HSE06+D3 run on LiSbS2 (space group Pnma) finished: calculated VBM–CBM gap = 2.4 eV
HSE06 run on Ta₂W₃Ni (space group #5), at p = 8 GPa finished: electronic DOS in a window of about ±0.2 eV centered on the Fermi energy = 0.716 states/eV per atom